Ni_Pt in PtPd₆Au (P4/mmm, tetragonal) (1 out of 4) was studied in HSE06 hybrid DFT, where its DOS within ~0.4 eV of E_F equals 0.552 states/eV per atom, its spin polarization near the Fermi level equals -59.02 %, its net spin magnetic moment per cell equals 11.81 μB and its largest local magnetic moment (spin contribution) equals 1.492 μB.
The (110) face of PdNi₄ (I4/m, tetragonal) (8.0 Å thick) was studied in HSE06 hybrid DFT (remark: doubtful: it includes the strain energy of another functional's geometry), where its surface energy per unit area equals 1.6 J/m^2.
Neutral Nᵢ in MgTa₂Pd₉ (P4/mmm, tetragonal) (24 atoms/cell) was studied in HSE06 hybrid DFT, where its DOS within ~0.4 eV of E_F equals 0.215 states/eV per atom.
Within DFT (PBEsol), Co_Rh (site 2 of 2) in Ru₃Rh (P-6m2, hexagonal) (dopant: Co, 11.1%) is found to have a DOS within ~0.4 eV of E_F of 0.934 states/eV per atom, a spin polarization near the Fermi level of 0.49 % and a largest local magnetic moment (spin contribution) of 0.884 μB.
Ti_Y in LaYRu₂Zn (Cm, monoclinic) (1 out of 6) was studied in vdW-DF-C09, where its DOS within ~0.4 eV of E_F equals 0.802 states/eV per atom.
Within SOGGA, the (110) face of NiAu₄Zn₃ (P4/mmm, tetragonal) (8.8 Å thick) is found to have an E_vac − E_F of 4.9 eV.
Within r2SCAN meta-GGA, the (010) face of Ga₂Si₂O₇ (P2₁/c, monoclinic) (4.7 Å thick) is found to have a surface energy per unit area of 1.1 J/m^2.
Within DFT (PBEsol), Li2SnS2O (P1) is found to have a S–neighbour distance averaged over the 4 closest atoms of 2.439 angstrom.
Fe substituting for Cu in chalcopyrite CuGaS2 (I-42d) (1 in 8) was studied in DFT (PBEsol), where its net spin magnetic moment per cell equals 3 μB and its largest local magnetic moment (spin contribution) equals 2.444 μB.
Within HSE06 hybrid DFT, the (100) face of Ba₂CrO₃F (P4/nmm, tetragonal) (7.9 Å thick) is found to have a mean nearest-neighbour distance of 2.172 angstrom, a slab thickness between the outermost nuclei of 6.019 angstrom and a shortest interatomic distance of 1.811 angstrom.
A neutral Co vacancy (site 1 of 3) in Co7Pd (P-6m2) (24-atom cell, Co-rich) was studied in PET-OMat-S (machine-learned potential), where its ΔE_f equals 1.9 eV.
Neutral V_Ga in MgLaNi₂Ga₂ (P-3m1, trigonal) (24 atoms/cell) was studied in HSE06 hybrid DFT, where its DOS within ~0.4 eV of E_F equals 0.499 states/eV per atom.
Within r2SCAN meta-GGA, Ag_Nb in monoclinic fergusonite LuNbO₄ (1 out of 4) is found to have a substitution energy E_sub of 13.2 eV.
Within r2SCAN meta-GGA, Sb_Sn in Ba₅In₂Sn (Fmmm, orthorhombic) (1 out of 4) is found to have a substitution energy E_sub of -1.2 eV.
Within DFT (PBEsol), PtSnTe (Pca21) is found to have a frequency of the lowest Γ-point optical mode (negative values denote imaginary frequencies) of 70.39 1/cm.
Within vdW-DF2, B4P2AsSb (R3m) (remark: doubtful: it includes the strain energy of another functional's geometry) is found to have a formation energy from the elements of 0.1 eV per atom.
A neutral Ta vacancy in Ta2Sn3Se10 (P-1) (30-atom cell) was studied in r²SCAN+D3(BJ), where its average outward relaxation of the first-neighbor shell around the defect equals 0.027 angstrom and its maximum host-atom displacement equals 0.425 angstrom.
Within DFT-LDA, neutral P_Ga (site 2 of 7) in Ga₇P₆As (R3m, rhombohedral) (42 atoms/cell) is found to have a computed energy of the lowest unoccupied state relative to the highest occupied state of 0.155 eV.
Within PET-OMat-S (machine-learned potential), Mg₂Rh₃In (Cmmm, orthorhombic) is found to have a bulk modulus B_0 of 126 GPa.
A neutral Ru-on-La antisite in SrLaRu2Ge2 (P4mm) (24-atom cell) was studied in PBEsol+DMFT, where its largest lasting magnetic moment of any d shell in the paramagnetic regime equals 0.780 μB and its highest instantaneous on-site magnetic moment of the d electrons equals 1.732 μB.
Neutral Te_Pb (site 1 of 5) in ordered PbSe₀.₇₅Te₀.₂₅ (C2/m, monoclinic) (32 atoms/cell) was studied in HSE06 hybrid DFT, where its average outward relaxation of the first-neighbor shell around the defect equals 0.021 angstrom and its maximum host-atom displacement equals 0.447 angstrom.
Within HSE12s, the (110) face of Ti₃IrO (Cmcm, orthorhombic) (8.6 Å thick) is found to have a DOS within ~0.4 eV of E_F of 0.467 states/eV per atom.
The (100) face of Cs₂MgCl₄ (I4/mmm, tetragonal) (10.1 Å thick) was studied in DFT-LDA, where its ionisation energy equals 5.8 eV.
Ba₂Pt₂Ga₃Sn (P1, triclinic) was studied in PET-OMAD-S (machine-learned potential), where its atomic volume equals 24 Å³ per atom.